Calculated properties

[DFT-LDA] beta-H₂NiO₂, 2D sheet, layer number N = 1: largest single-site spin moment (m_max) = 1.550 Bohr magnetons
[PBE0@PBE] wurtzite GaN [P63mc], (10-10) surface, 8.3 Å film: calculated direct band gap = 3.580 eV; vs experimental value: bulk GaN (P63mc): band gap = 3.3 eV (298 K)
[PBEsol0] AlGa3N4 [P3m1], neutral N vacancy (site 3 of 4), 32-atom cell (remark: doubtful): M_tot per cell = 0.500 Bohr magnetons, largest single-site spin moment (m_max) = 0.026 Bohr magnetons
[PBEsol+D3(BJ)] Ga₄TeSeS₂ [Cm, No. 8]: electron effective mass m* = 0.17 m₀
[revTPSS] SnZrS₄ [P2/m, No. 10], 2D sheet, layer number N = 1: calculated direct band gap = 1.020 eV
[r2SCAN meta-GGA] Ni₂V, slab model of the (001) surface, approximately 8 Å thick: work function Φ = 4.9 eV
[DFT-LDA] AlInSb₂ [P3m1, No. 156], neutral aluminum-on-antimony antisite defect (next to 1 Al and 3 In), 36-atom cell, chemical potentials of the pure elements (remark: doubtful: it includes the strain energy of another functional's geometry): defect formation enthalpy ΔHf = 1.6 eV
[MACE-MPA-0 (machine-learned potential)] ullmannite (NiSbS), (001) face, thickness t = 5.9 Å: surface energy = 0.5 J m-2
[HSE06@PBE] AlInO3 [R3c]: calculated band-gap energy = 4.0 eV
[PBEsol+D3(BJ)] In2SeS [Cm], sheet, 2 layers (remark: doubtful): CBM depth below vacuum = 4.6 eV
[r2SCAN meta-GGA] Sc₃ThAs₄ [Pm-3m, No. 221], strontium at the thorium position, 1 in every 4 substituted: substitution energy = 0.9 eV
[DFT (PBEsol)] Al₃NPAs [P3m1, No. 156], tellurium at the phosphorus position, 1 in every 4 substituted: substitution energy = 1.4 eV
[HSE06 hybrid DFT] wurtzite MgSe [P6₃mc, No. 186], neutral magnesium interstitial, 36-atom supercell: calculated largest eigenvalue gap in the neighborhood of the Fermi level = 2.509 eV, calculated occupied-unoccupied gap = 1.049 eV; vs experimental value: undoped MgSe (zinc blende, F-43m): band gap = 4.05 eV (300 K)
[DFT (PBEsol)] Sn₂ScSrSi₂ [Amm2, No. 38], (010) face, thickness t = 8.5 Å: calculated band-gap energy = 0.0 eV
[PBE+D3(BJ)] LaB₆ [Pm-3m, No. 221], neutral lanthanum interstitial, La-rich case, periodic cell with 28 atoms (remark: doubtful: it includes the strain energy of another functional's geometry): defect formation enthalpy ΔHf = 9.1 eV
[HSE06 hybrid DFT] TiHfO₄ [C2/m, No. 12]: calculated direct band gap = 5.089 eV
[DFT (PBEsol)] ZnSiN₂ [R3m, No. 160], carbon at the nitrogen position (next to 3 Si and 1 Zn), 1 in every 14 substituted: lattice parameter along the a axis = 3.050 Å, c lattice constant = 15.54 Å, average nearest-neighbor distance at the 4-coordinate dopant site = 1.903 Å, ΔV_atom/V_atom = 0.061 %
[DFT (PBE)] Hg₂Zn₂S₃Se [Pmm2, No. 25]: compression modulus = 56 GPa
[PBE+D3(BJ)] Sn₂S₂SeTe [P3m1, No. 156]: lattice parameter along the a axis = 3.791 Å, c lattice constant = 12.19 Å
[DFT (PBEsol)] Ca3Rh4Sn13 [Pm-3n]: density of electronic states g(E) within roughly 0.4 eV on either side of the Fermi level = 0.412 states/eV per atom
[rev-vdW-DF2] SnGeS₂ [Pmc2₁, No. 26], 2D sheet, N = 2 layers (remark: doubtful): E_vac − E_VBM = 5.2 eV
[DFT (PBEsol)] Al3PSb2 [I-4m2], Ge substituting for P, 1 in 5: substitution energy = 1.4 eV
[PET-MAD-S 1.6 (machine-learned potential)] W₂Nb₂S₃Se₅ [P3m1, No. 156], neutral vacancy on the sulfur sublattice (site 3 of 3), 36-atom cell, chemical potentials of the pure elements (remark: doubtful: it includes the strain energy of another functional's geometry): defect formation enthalpy ΔHf = 3.0 eV
[HSE06 hybrid DFT] Al3As2Sb [I-4m2], neutral Al vacancy (next to 4 As), 54-atom cell: calculated occupied-unoccupied gap = 0.362 eV
[DFT (PBEsol)] α-KHF2 [I4/mcm], (100) surface, 11.2 Å film: CBM depth below vacuum = 1.4 eV
[rev-vdW-DF2] Cu₅Co₄Si₃ [P-43m, No. 215]: density of electronic states g(E) within roughly 0.4 eV on either side of the Fermi level = 0.787 states/eV per atom
[HSEsol] Al2CS [R3m]: calculated direct band gap = 2.604 eV
[vdW-DF-cx] B2 MnNi, (110) face, thickness t = 4.1 Å: density of electronic states g(E) within roughly 0.2 eV on either side of the Fermi level = 0.652 states/eV per atom, spin polarization near the Fermi level = -19.45 %, largest single-site spin moment (m_max) = 3.722 Bohr magnetons
[DFT (PBEsol)] tetragonal MoB, (110) face, thickness t = 5.5 Å: surface energy = 3.2 J m-2
[r2SCAN meta-GGA] A15 Ti3Ir [Pm-3n], neutral Ir-on-Ti antisite, 32-atom cell, Ir-rich: defect formation enthalpy ΔHf = -2.4 eV
[DFT (PBE)] Lu2Si2O7 [C2/m] (remark: doubtful: it includes the strain energy of another functional's geometry): E_f = -3.2 eV/atom
[DFT (PBEsol)] ZrHfYLi [P3m1, No. 156], tantalum at the hafnium position, doped with 11.1% tantalum: lattice parameter along the a axis = 3.206 Å, c lattice constant = 10.58 Å, average nearest-neighbor distance at the 12-coordinate dopant site = 3.091 Å, ΔV_atom/V_atom = -0.993 %